Crystal	Space group	Case	Theory	Static dielectric constant κ
LuAlNb2O8	Cm, No. 8	in the LuGaNb2O8 lattice	DFT (PBEsol)	18.3
Y2H2O2SeS	Pm, No. 6	in the In2H2O2SeS lattice	DFT (r2SCAN)	9.3